Computed values

DFT (PBE) run on ordered ScIn0.5Ga0.5O3 (R3), under biaxial strain of -2.25% in the (10-10) plane (remark: doubtful) finished: hole mass (harmonic mean over directions) = 2.004 m_e
DFT (PBE) run on CsFeS2 (Immm), +0.5% uniaxial strain along [010] (remark: doubtful: it relaxed to a cell whose proportions differ from the given one's by over 8%) finished: hole mass (harmonic mean over directions) = 1.858 m_e, largest spin moment on one atom = 2.689 μB, energy relative to the unstrained cell = 0.070 meV/atom, uniaxial stress, positive in tension = 0.150 GPa